First-principles data

## TiNbCN (R3m, rhombohedral)
PET-OMat-S (machine-learned potential) results
ΔEf: -1.07 eV per atom

## CaPb2P2 (P-3m1)
PBEsol+D3(BJ) results
remark: doubtful: it includes the strain energy of another functional's geometry
ΔEf: -0.47 eV per atom

## Ti2NbAl5 (P4/mmm)
DFT-PBEsol results
ΔEf: -0.39 eV per atom

## HfSiC2 (P3m1)
DFT (LDA) results
ΔEf: -0.04 eV per atom

## Ti2NbCN2 (I4mm, tetragonal)
DFT (r2SCAN) results
ΔEf: -1.44 eV per atom

## Ti2AlB6 (R-3m, rhombohedral)
PET-OMAD-S (machine-learned potential) results
ΔEf: -0.75 eV per atom

## TaNb2N3 (P-6m2, hexagonal)
PET-OMAD-S (machine-learned potential) results
ΔEf: -1.35 eV per atom

## InAuCuSn (P3m1)
DFT-PBE results
ΔEf: -0.13 eV per atom

## BeZnSe2 (P3m1, trigonal)
PET-MAD-S 1.6 (machine-learned potential) results
ΔEf: -0.86 eV per atom

## Li4SeS (R-3m, rhombohedral), m/n superlattice, m = 1, n = 1
DFT-PBEsol results
ΔEf: -1.30 eV per atom

## RuIrGeV (P4mm, tetragonal)
MACE-MPA-0 (machine-learned potential) results
ΔEf: -0.26 eV per atom

## Ca3Cd2Hg (P-3m1, trigonal)
DFT (LDA) results
ΔEf: -0.48 eV per atom

## Hf3WAl2C2 (P3m1)
PET-MAD-S 1.6 (machine-learned potential) results
ΔEf: -0.61 eV per atom

## Ti2RuC (P63/mmc, hexagonal)
DFT-PBE results
remark: doubtful: it includes the strain energy of another functional's geometry
ΔEf: -0.62 eV per atom

## TiMoGe2 (P4mm, tetragonal)
DFT-PBE results
ΔEf: -0.29 eV per atom

## TiWMoNi (F-43m, cubic)
DFT-PBEsol results
ΔEf: -0.06 eV per atom

## ScCuS2 (P3m1, trigonal)
SevenNet-0 (machine-learned potential) results
ΔEf: -1.31 eV per atom

## ScInN2 (P4/nmm, tetragonal)
LAK results
remark: doubtful: it includes the strain energy of another functional's geometry
ΔEf: -1.00 eV per atom

## VMoC (P3m1)
PET-OMat-S (machine-learned potential) results
ΔEf: -0.35 eV per atom

## TiW2CN2 (P-6m2, hexagonal)
SevenNet-0 (machine-learned potential) results
ΔEf: -0.54 eV per atom

## TaAl2B6 (R-3m, rhombohedral)
DFT-PBEsol results
ΔEf: -0.25 eV per atom

## NiAl3 (P-6m2, hexagonal)
revPBE results
remark: doubtful: it includes the strain energy of another functional's geometry
ΔEf: -0.18 eV per atom
measured: NiAl3 (orthorhombic, Pnma): formation enthalpy -36 kcal/mol (298 K)

## TaNbCo6 (P-6m2, hexagonal)
DFT-PBE results
ΔEf: -0.20 eV per atom

## KYS2 (R-3m)
WC results
remark: doubtful: it includes the strain energy of another functional's geometry
ΔEf: -1.96 eV per atom